[r2SCAN+U] NpCaNaCl6 (P-31c, #163): electric field gradient Vzz at Na = 0.107 ×10²¹ V/m², sodium electric field gradient (EFG) asymmetry parameter = 0.00, Na NQCC (absolute value) = 0.270 MHz, frequency of the uppermost Na NQR line = 0.135 MHz, electric field gradient Vzz at Ca = 0.81 ×10²¹ V/m², calcium electric field gradient (EFG) asymmetry parameter = 0.00
[DFT-r2SCAN] Sn4AuCr (P4/mcc, #124): electric field gradient Vzz at Cr = -1.73 ×10²¹ V/m², chromium electric field gradient (EFG) asymmetry parameter = 0.00, Cr NQCC (absolute value) = 6.27 MHz, frequency of the uppermost Cr NQR line = 3.13 MHz, electric field gradient Vzz at Sn = -13.8 ×10²¹ V/m², tin electric field gradient (EFG) asymmetry parameter = 0.13
[DFT-r2SCAN] La2Ni3Sb4 (P-4m2): electric field gradient Vzz at La = -0.64 ×10²¹ V/m², lanthanum electric field gradient (EFG) asymmetry parameter = 0.53, La NQCC (absolute value) = 3.20 MHz, frequency of the uppermost La NQR line = 0.666 MHz
[DFT-r2SCAN] Zr3Rh2Pd (P4/mmm): electric field gradient Vzz at Rh = -0.73 ×10²¹ V/m², rhodium electric field gradient (EFG) asymmetry parameter = 0.00, electric field gradient Vzz at Pd = 1.31 ×10²¹ V/m², palladium electric field gradient (EFG) asymmetry parameter = 0.00, Pd NQCC (absolute value) = 20.9 MHz, frequency of the uppermost Pd NQR line = 6.28 MHz
[r2SCAN+rVV10] ZnCaSrSb2 (Cmc2_1, #36): electric field gradient Vzz at Sr = 3.20 ×10²¹ V/m², strontium electric field gradient (EFG) asymmetry parameter = 0.26, Sr NQCC (absolute value) = 23.6 MHz, frequency of the uppermost Sr NQR line = 3.91 MHz, electric field gradient Vzz at Ca = 1.22 ×10²¹ V/m², calcium electric field gradient (EFG) asymmetry parameter = 0.09
[r2SCAN+U] LaNiO4 (P-1, #2): electric field gradient Vzz at La = 9.59 ×10²¹ V/m², lanthanum electric field gradient (EFG) asymmetry parameter = 0.42, La NQCC (absolute value) = 47.8 MHz, frequency of the uppermost La NQR line = 10.0 MHz, electric field gradient Vzz at Ni = -9.38 ×10²¹ V/m², nickel electric field gradient (EFG) asymmetry parameter = 0.25
[r2SCAN+rVV10] GaCaI3 (C2/m, #12): electric field gradient Vzz at Ca = 0.51 ×10²¹ V/m², calcium electric field gradient (EFG) asymmetry parameter = 0.12, Ca NQCC (absolute value) = 0.503 MHz, frequency of the uppermost Ca NQR line = 0.108 MHz, electric field gradient Vzz at Ga = 1.00 ×10²¹ V/m², gallium electric field gradient (EFG) asymmetry parameter = 0.39
[DFT-r2SCAN] Ga2Pd3Mg3 (Cmcm, #63): electric field gradient Vzz at Ga = 3.65 ×10²¹ V/m², gallium electric field gradient (EFG) asymmetry parameter = 0.15, Ga NQCC (absolute value) = 15.1 MHz, frequency of the uppermost Ga NQR line = 7.58 MHz
[DFT-r2SCAN] InAu2RhBa6 (R3, #146): electric field gradient Vzz at Rh = -4.64 ×10²¹ V/m², rhodium electric field gradient (EFG) asymmetry parameter = 0.00, electric field gradient Vzz at In = -0.93 ×10²¹ V/m², indium electric field gradient (EFG) asymmetry parameter = 0.00, In NQCC (absolute value) = 17.3 MHz, frequency of the uppermost In NQR line = 2.89 MHz
[r2SCAN+rVV10] GaPSe3S (P1, #1): electric field gradient Vzz at S = 17.6 ×10²¹ V/m², sulfur electric field gradient (EFG) asymmetry parameter = 0.83, S NQCC (absolute value) = 29.5 MHz, frequency of the uppermost S NQR line = 16.4 MHz
[DFT-r2SCAN] Zn2LaLiGe2 (P-3m1, #164): electric field gradient Vzz at Li = 0.00 ×10²¹ V/m², electric field gradient Vzz at La = 1.55 ×10²¹ V/m², lanthanum electric field gradient (EFG) asymmetry parameter = 0.00, La NQCC (absolute value) = 7.70 MHz, frequency of the uppermost La NQR line = 1.65 MHz, electric field gradient Vzz at Zn = 4.00 ×10²¹ V/m²
[r2SCAN+rVV10] NiNbTe2 (P2_1/c, #14): electric field gradient Vzz at Ni = 1.38 ×10²¹ V/m², nickel electric field gradient (EFG) asymmetry parameter = 0.77, Ni NQCC (absolute value) = 5.39 MHz, frequency of the uppermost Ni NQR line = 2.95 MHz, electric field gradient Vzz at Nb = 6.34 ×10²¹ V/m², niobium electric field gradient (EFG) asymmetry parameter = 0.24